PBEsol on rescaled r2SCAN geometries gives a free-standing 0.66 nm thick (100) film of cobalt monosilicide in P2₁3 (thickness 12 atomic layers, each face terminated by Co and Si and cut 0.87 Å above the subsurface Co/Si layer, ordered N adatoms on the top face only, areal density 5.2 nm⁻²) (remark: not checked against measurements) an adsorption energy per N atom (against ½ N2, negative if bound, without zero-point energy) of 0.04 eV.
RPBE on rescaled r2SCAN geometries gives a free-standing 1.15 nm thick (111) film of aluminium in Fm3̄m (5 atomic planes, ordered array of 7.3 N adatoms per nm² on the upper surface) (remark: not checked against measurements) an adsorption energy per N atom (against ½ N2, negative if bound, without zero-point energy) of -0.92 eV.
PBEsol on rescaled r2SCAN geometries gives a free-standing 0.78 nm thick (111) film of ruthenium monoaluminide in Pm3̄m (9-atomic-layer slab, Al termination on both surfaces, ordered N overlayer adsorbed on the upper one at a coverage of 6.5 atoms/nm²) (remark: not checked against measurements) an adsorption energy per N atom (against ½ N2, negative if bound, without zero-point energy) of -0.14 eV.
RPBE on rescaled r2SCAN geometries gives a free-standing 1.13 nm thick (110) film of moly disilicide in I4/mmm (5 atomic planes, ordered array of 5.6 N adatoms per nm² on the upper surface) (remark: not checked against measurements) an adsorption energy per N atom (against ½ N2, negative if bound, without zero-point energy) of -0.21 eV.
r²SCAN predicts that a free-standing 0.72 nm thick (110) film of scandium trialuminide in Pm3̄m (5-atomic-layer slab, Al termination on both surfaces, ordered N overlayer adsorbed on the upper one at a coverage of 4.2 atoms/nm²) (remark: not checked against measurements) has an adsorption energy per N atom (against ½ N2, negative if bound, without zero-point energy) of -1.54 eV.
RPBE on rescaled r2SCAN geometries gives a free-standing 0.59 nm thick (001) film of niobium monoarsenide in I4₁md (4 atomic planes, different top and bottom terminations (top: Nb), ordered array of 8.3 N adatoms per nm² on the upper surface) (remark: not checked against measurements) an adsorption energy per N atom (against ½ N2, negative if bound, without zero-point energy) of -0.43 eV.
r²SCAN predicts that a free-standing 0.61 nm thick (110) film of nickel monoaluminide in Pm3̄m (3 atomic planes, ordered array of 8.6 N adatoms per nm² on the upper surface) (remark: not checked against measurements; the adsorbed layer is unstable against desorbing as molecules) has an adsorption energy per N atom (against ½ N2, negative if bound, without zero-point energy) of 0.32 eV.
RPBE on rescaled r2SCAN geometries gives a free-standing 1.11 nm thick (0001) film of MoP in P-6m2 (7 atomic layers, both faces Mo-terminated, with 5.5 N atoms/nm² adsorbed in an ordered layer on the top face) (remark: not checked against measurements) an adsorption energy per N atom (against ½ N2, negative if bound, without zero-point energy) of -1.61 eV.
r²SCAN gives a free-standing 1.71 nm thick (0001) film of ruthenium metal in P6₃/mmc (8 atomic planes, ordered array of 7.9 N adatoms per nm² on the upper surface) (remark: not checked against measurements) an adsorption energy per N atom (against ½ N2, negative if bound, without zero-point energy) of -0.67 eV.
PBEsol on rescaled r2SCAN geometries gives a free-standing 1.24 nm thick (100) film of cobalt disilicide in Fm3̄m (9-atomic-layer slab, Si termination on both surfaces, ordered N overlayer adsorbed on the upper one at a coverage of 7.1 atoms/nm²) (remark: not checked against measurements) an adsorption energy per N atom (against ½ N2, negative if bound, without zero-point energy) of -1.03 eV.
RPBE on rescaled r2SCAN geometries predicts that a free-standing 1.78 nm thick (110) film of molybdenum in Im3̄m (8 atomic planes, ordered array of 7.1 N adatoms per nm² on the upper surface) (remark: not checked against measurements) has an adsorption energy per N atom (against ½ N2, negative if bound, without zero-point energy) of -1.23 eV.
r²SCAN gives a free-standing 0.7 nm thick (110) film of tantalum metal in Im3̄m (3 atomic planes, ordered array of 6.5 N adatoms per nm² on the upper surface) (remark: not checked against measurements) an adsorption energy per N atom (against ½ N2, negative if bound, without zero-point energy) of -2.50 eV.
PBEsol on rescaled r2SCAN geometries predicts that a free-standing 1.17 nm thick (010) film of nickel monosilicide in Pnma (7 atomic planes, ordered array of 3.5 N adatoms per nm² on the upper surface) (remark: not checked against measurements) has an adsorption energy per N atom (against ½ N2, negative if bound, without zero-point energy) of -1.16 eV.
RPBE on rescaled r2SCAN geometries predicts that a free-standing 0.63 nm thick (110) film of rhodium aluminide in Pm3̄m (3 atomic planes, ordered array of 8 N adatoms per nm² on the upper surface) (remark: not checked against measurements) has an adsorption energy per N atom (against ½ N2, negative if bound, without zero-point energy) of 1.01 eV.
PBEsol on rescaled r2SCAN geometries gives a free-standing 1.06 nm thick (110) film of IrAl in Pm3̄m (5 atomic planes, ordered array of 7.9 N adatoms per nm² on the upper surface) (remark: not checked against measurements) an adsorption energy per N atom (against ½ N2, negative if bound, without zero-point energy) of 0.51 eV.
r²SCAN predicts that a free-standing 0.68 nm thick (110) film of WSi2 in I4/mmm (3 atomic layers, with 5.6 N atoms/nm² adsorbed in an ordered layer on the top face) (remark: not checked against measurements) has an adsorption energy per N atom (against ½ N2, negative if bound, without zero-point energy) of -0.48 eV.
PBEsol on rescaled r2SCAN geometries gives a free-standing 1.78 nm thick (111) film of iridium in Fm3̄m (8 atomic planes, ordered array of 7.8 N adatoms per nm² on the upper surface) (remark: not checked against measurements) an adsorption energy per N atom (against ½ N2, negative if bound, without zero-point energy) of 0.04 eV.